DFT results

GaPtCa (P-6m2), neutral interstitial B atom, pure-element reservoirs, 36-atom supercell by DFT-PBEsol → formation enthalpy 0.7 eV
Ti6Al2N (Fm-3m), Hf substituting for Ti, 1 in 24 by DFT-PBEsol → density of states N(E) averaged over approximately E_F ± 0.4 eV 1.045 states/eV per atom
LiMnPt2Sn2 (P-4m2) by PBEsol+DMFT → calculated E_gap 0.0 eV
BaAg6P2 (P4/mmm), neutral P vacancy, 36-atom cell by r²SCAN+SOC → density of states N(E) averaged over approximately E_F ± 0.4 eV 0.231 states/eV per atom